Computed values

Within LAK ΔSCF on r2SCAN geometries, the nearest metal to an H on metal at an O vacancy holding one H (charge -1; with two electrons trapped on metals) in low-density amorphous InGaZnO$_{4}$ (5.24 g/cm³) (remark: not checked against measurements; a learned potential made the glass; without the cell's charged background, about 0.2 eV higher per unit of positive charge; some sites may ionize in a larger cell; some sites include a lasting rearrangement of the glass; most sites are probably less stable than at charge +1) is found to have a Ga 2p ⟨ΔE$_{b}$⟩ over 16 Ga sites (zero at the mean Ga binding energy of the film without defects) of -0.04 eV, a min. ΔBE(Ga 2p) (16 Ga sites, vs. mean Ga BE of the defect-free film) of -0.51 eV, a XPS binding-energy shift of Ga 2p from the gallium average in the defect-free film (highest value among 16 sites where the probed atom is Ga) of 0.52 eV and a mean Ga 2p binding-energy shift of the 13 sites coordinated by 3 O and 1 H, referenced to the mean for Ga in the defect-free film of 0.00 eV.
An O atom (bonded to 1 In and 2 Ga; 1.53 Å from the defect) at an O vacancy with one H 4.4 Å away (charge +1; as H on metal; the missing O was bonded to 1 In and 2 Ga; the metals nearest to the vacant site are Ga at 2.1 Å, Ga at 2.5 Å, In at 2.7 Å, In at 3.1 Å and Ga at 3.2 Å) in amorphous In-Ga oxide (In:Ga = 2:1) was studied in HSE06 on r2SCAN geometries (remark: such values missed their lab check; a learned potential made the glass; the sign means little, as η is near 1), where its C_Q(¹⁷O) equals -5.18 MHz.
Within HSE06+D3(BJ)//r2SCAN+rVV10, Au_6 on clean rutile TiO$_{2}$(110) (unreacted with the surface) (remark: the same calculation in r2SCAN+rVV10 missed its lab check; depends on the slab's thickness) is found to have an E(heaped or upright) − E(flat-lying) of -0.13 eV.
Within r2SCAN+rVV10, a single W adatom on Cu(100) with Ni in a quarter of its top layer (remark: not checked against measurements; a lower route may have been missed; probably depends on the cell's size; functionals disagree on its spin; the added element's arrangement is assumed) is found to have an exchange diffusion barrier with a surface atom of 0.506 eV.
The ($\mathrm{N_{O}}$ + $\mathrm{N_{O}}$) complex in rutile GeO$_{2}$ (charge 0, spin 1, about C2h symmetry, nucleus: O with 3 Ge at 1.88 to 1.92 Å, 2.69 Å from the atom with the most spin, mean of 4 alike) was studied in r2SCAN on HSE06 geometries (remark: in a test radical the isotropic part was over 25% off the all-electron value), where its ¹⁷O isotropic hyperfine coupling constant equals -3.53 MHz and its ¹⁷O dipolar hyperfine coupling T (A∥ = a$_{iso}$ + 2T) equals -1.98 MHz.
Within LC-ωPBE-D3(BJ)/SMD//B3LYP-D4, cleavage of the Si–C bond in Si(OH)$_{2}$F-CH$_{3}$, a molecular model of low-k organosilicate glass, by aqueous HF + H$_{3}$O⁺ (3 further explicit waters, etchant at 1 mol/L, its parts already together, associative path) (remark: this method missed its lab check; the change with temperature is unreliable) is found to have a decadic logarithm of the Eyring–Polanyi rate per bond in s⁻¹ at 80 °C with the pre-formed etchant complex at 1 mol dm⁻³ of -11.6.
A $\mathrm{Nb_{Al}}$ center in Al$_{3}$As$_{4}$In in P$\bar{4}$3m (an ordered alloy) was studied in DFT-HSE06, where its lowest value of q among the stable charge states equals -1 e.
A C atom (bonded to 3 H and Si; one of 2 alike) of intact adsorbed SiMe2(NMe2)2 on HfO$_{2}$(001) (monoclinic, clean surface) (coverage 0.95 per nm²) was studied in r2SCAN+rVV10 (remark: the surface is metastable, as it has a lower form; a bond of the surface opens), where its bond length d(C-H) equals 1.09 Å, its bond length d(C-Si) equals 1.86 Å and its height relative to the topmost heavy atom of the surface before adsorption equals 3.2 Å.
The ($\mathrm{Hf_{Y}}$ + $\mathrm{V_{O}}$) complex in cubic O$_{3}$Y$_{2}$ (charge -1, on the Y site with 6 O at 2.25 to 2.33 Å) was studied in DFT-r2SCAN (remark: the vacancy's electrons may be shared out unevenly), where its net atomic charge from Bader analysis for one O atom 3.1 Å from the center of the defect equals -1.44 e, its net atomic charge from Bader analysis for one Y atom 3.2 Å from the center of the defect equals 1.82 e, its net atomic charge from Bader analysis for one O atom 3.4 Å from the center of the defect equals -1.48 e, its net atomic charge from Bader analysis for one Y atom 3.5 Å from the center of the defect equals 2.19 e, its net atomic charge from Bader analysis for one O atom 3.6 Å from the center of the defect equals -1.48 e and its net atomic charge from Bader analysis for one O atom 3.7 Å from the center of the defect equals -1.48 e.
the gas-phase abstraction Sn(CH3)4 + OH → Sn(CH2)(CH3)3 + H2O was studied in r2SCAN-D4//ωB97X-D3(BJ) (remark: the same calculation in ωB97M-V missed its lab check on activation energies), where its H(TS) − H(separated reactants) at 298 K on the doublet (S = 1/2) surface equals -27.4 kJ mol⁻¹.
Within rev-vdW-DF2, the band of the antisymmetric Ru-B stretch of B bonded to three Ru (mixed with the antisymmetric stretch of H bonded to B and Ru; the higher in wavenumber of 2 such; one mode per cell) at the reacting site after the step BH3 → BH2* + H* on clean Ru(0001) surface (1.0 nm² cell) (remark: not checked against measurements; the product may have lower forms) is found to have an IR intensity per cell from the dynamic dipole normal to the surface of 0.0 km/mol.
Within DFT-r2SCAN, Rh migration by the vacancy mechanism in Ta2N in P-31m (on Ta's site, paired with a vacancy of Ta, rich limits set by the pure elements or spontaneous vacancies, ignoring other compounds) (remark: this method missed its lab check; diffusion in real samples may be far faster) is found to have an activation energy for diffusion including vacancy formation in the tantalum-rich limit of 5.37 eV and an activation energy for diffusion including vacancy formation in the nitrogen-rich limit of 3.83 eV.
Within DFT-r2SCAN, an O atom (bonded to 2 In, 1 Ga and 1 Zn; 2.78 Å from the defect) at an O vacancy holding one H (charge -1; as H on metal; the missing O was bonded to 1 Ga and 2 Zn; nearest metals Zn at 1.6 Å, Ga at 1.6 Å, Zn at 2.6 Å, Zn at 2.7 Å and Zn at 3.4 Å) in amorphous In-Ga-Zn-O (In:Ga:Zn = 2:1:1) (remark: not checked against measurements; a learned potential made the glass; it may ionize in a larger cell; metals trap two of the electrons, and in HSE06 such forms are almost never as stable as charge +1; without the cell's charged background, about 0.2 eV higher per unit of positive charge; with the core hole its sign may differ) is found to have an initial-state O 1s binding energy relative to the average for oxygen in the defect-free film of -0.42 eV and an O 1s binding energy shift in the initial-state approximation, relative to the same atom without the defect of -0.22 eV.
Within DFT-r2SCAN, a Zn atom (with a share of the trapped electrons; neighbours O at 1.99, 2.00 and 2.11 Å; nearest metal Ga at 2.37 Å; 1.74 Å from the defect) at an O vacancy holding one H (charge -1; as H on metal; the missing O was bonded to 2 Ga and 1 Zn; nearest metals Ga at 1.6 Å, Zn at 1.7 Å, Ga at 1.9 Å, Ga at 2.9 Å and Zn at 3.4 Å) in amorphous In-Ga-Zn-O (In:Ga:Zn = 1:3:2) (remark: a learned potential made the glass; it may ionize in a larger cell; metals trap two of the electrons, and in HSE06 such forms are almost never as stable as charge +1) is found to have a n$_{s}$(defect) − n$_{s}$(no defect) within the same atom's sphere of 0.10.
Within rev-vdW-DF2, the reaction Al(C$_{2}$H$_{5}$)(acac)* → Al(C$_{2}$H$_{5}$)* + acac* on Al-terminated Ni$_{2}$Al$_{3}$(10$\bar{1}$1) (acac: acetylacetonate) is found to have a d(Al–O) at the transition state for the bond being cleaved of 3.27 Å, an absolute value of the transition-state imaginary frequency, frozen slab of 54 cm^-1 and a ZPE correction to E$_{a}$,fwd of -0.04 eV.
Within r2SCAN+rVV10, a $\mathrm{P_{i}}$ center in paraguanajuatite (Bi$_{2}$Se$_{3}$) is found to have a closest phosphorus–selenium distance, charge state +5 of 2.21 Å, a closest phosphorus–selenium distance, charge state +3 of 2.31 Å, a closest phosphorus–selenium distance, charge state +1 of 2.30 Å and a closest phosphorus–selenium distance, charge state -1 of 2.22 Å.
Ge adatom on θ-TaN(0001) with 1 ML NH at the next N sites was studied in rev-vdW-DF2 (remark: an idealized termination), where its nearest-neighbour distance to N at the preferred adsorption site equals 2.01 Å, its z$_{ad}$ − z$_{top}$(clean) at the lowest-energy site equals 0.32 Å, its q$_{Bader}$ at the most stable adsorption site equals 1.07 e and its unsigned Hirshfeld spin moment of the adatom in its ground-state adsorption site equals 0.00 Bohr magnetons.
Within LAK on r2SCAN geometries, an O atom (bonded to 1 In and 2 Ga; to 2 In and 2 Ga without the defect; 2.84 Å from the defect) at interstitial H (charge -1; as a hydroxyl; nearest metals Ga at 2.4 Å, Ga at 2.5 Å, In at 2.5 Å, Ga at 3.3 Å and Ga at 3.5 Å) in amorphous In-Ga-Zn-O (In:Ga:Zn = 1:4:1) (remark: such values missed their lab check; a learned potential made the glass; the structure isn't a minimum in HSE06; metals trap two of the electrons, and in HSE06 such forms are almost never as stable as charge +1; includes a lasting rearrangement of the glass) is found to have a C_Q(¹⁷O) of 5.79 MHz.
CH$_{2}$C(C)CH(ads) → CH$_{2}$CC(ads) + CH(ads) on Al/Cu-terminated θ CuAl$_{2}$(101) was studied in RPBE//rev-vdW-DF2 (remark: not checked against measurements), where its reaction energy with each species adsorbed separately equals 0.74 eV.
The ($\mathrm{Fe_{Ga}}$ + $\mathrm{Mg_{Ga}}$) complex in wurtzite GaN (charge -1, spin 5/2, about Cs symmetry, nucleus: Fe with 4 N at 1.92 to 1.98 Å, part of the defect and with the most spin) was studied in DFT-HSE06 (remark: transition-metal guests' couplings missed their lab check; the orbital term is left out, and may be large), where its isotropic ⁵⁷Fe hyperfine coupling constant A$_{iso}$ equals -15.3 MHz and its anisotropic ⁵⁷Fe hyperfine coupling constant b (A∥ = a + 2b) equals -0.14 MHz.
Within r2SCAN + Kubo-Greenwood on PBEsol geometries, random substitution of aluminum by magnesium in Al$_{3}$Sc in Pm$\bar{3}$m (5.8 per 100 lattice sites, or 8% of the Al sites, atoms at rest, averaged over directions) is found to have a ρ$_{0}$ of 10.6 μΩ·cm and a residual resistivity per unit defect concentration of 1.8 μΩ cm per % of sites.
Within DFT-r2SCAN, a free-standing (100) nanofilm (thickness 1.68 nm) of PtSi in Pnma (24 atomic layers, both faces Si-terminated and cut 0.96 Å above the next Pt layer, 300 K, current along [010], by projection on atomic spheres) is found to have a fraction of the ballistic conductance carried by layer 7 from the top (Pt) of 5.2 %, a fraction of the ballistic conductance carried by layer 8 from the top (Si) of 1.6 %, a fraction of the ballistic conductance carried by layer 9 from the top (Si) of 1.6 %, a fraction of the ballistic conductance carried by layer 10 from the top (Pt) of 5.5 %, a fraction of the ballistic conductance carried by layer 11 from the top (Pt) of 5.3 % and a fraction of the ballistic conductance carried by layer 12 from the top (Si) of 1.4 %.
Within LAK on r2SCAN geometries, a Zn atom (bonded to 4 O; 3.48 Å from the defect) at interstitial H (charge +1; as a hydroxyl; nearest metals Zn at 2.3 Å, Zn at 2.4 Å, Zn at 2.5 Å, Ga at 2.8 Å and Zn at 2.8 Å) in amorphous In-Ga-Zn-O (In:Ga:Zn = 1:3:6) (remark: such values missed their lab check; a learned potential made the glass) is found to have a nuclear quadrupole coupling constant C_Q of ⁶⁷Zn of 16.8 MHz.
Si$_{2}$Ti in Fddd (C54 structure, axes b < a < c, in uniaxial strain normal to (010), lateral lattice held) was studied in RPBE (remark: past the first instability in r2SCAN), where its true stress at 18% tensile strain equals 26.2 GPa, its true stress at 21% tensile strain equals 26.3 GPa and its true stress at 24% tensile strain equals 25.8 GPa.